Computed values

Al$_{2}$GeTe$_{4}$ in I$\bar{4}$ / r²SCAN+rVV10 / volume 33.2 Å^3/atom